Simulation summary

| compound | case | theory | remark | result |
|---|---|---|---|---|
| In at the (10-12)[1-210] symmetric tilt grain boundary in hcp Ru | substituting for Ru 1.9 Å from the boundary plane, one solute atom per 0.69 nm² | DFT-r2SCAN | this method missed its lab check | energy of the segregated solute minus that of the solute on a substitutional site in bulk Ru -0.14 eV |
| wurtzite-type AlN containing Hf at 6.25% of cation sites and charge-balancing cation vacancies at 2.08% of cation sites | (0001) film at 0% biaxial strain, one quasi-random Al44Hf3N48 cell | DFT-PBEsol | not checked against measurements | a lattice parameter 3.147 Å; c-axis lattice constant 5.001 Å |
| InGaZnO4 (amorphous) | Zn atom (bonded to 4 O; 2.93 Å from the defect) at an O vacancy (charge 0; the missing O was bonded to 2 In and 2 Ga; nearest metals In at 1.6 Å, Ga at 2.0 Å, Ga at 2.4 Å, In at 2.6 Å and Zn at 2.9 Å) | DFT-r2SCAN | such values missed their lab check; a learned potential made the glass | ⁶⁷Zn NQCC (C_Q) 29.9 MHz; asymmetry parameter of the nuclear quadrupole interaction 0.55 |
| gas-phase negative ion formation via e⁻ + SiF2I → SiFI + F⁻ | - | B2GP-PLYP-D3(BJ)//ωB97X-D3(BJ) | not checked against measurements | thermochemical reaction threshold ΔE(0 K) 1.32 eV |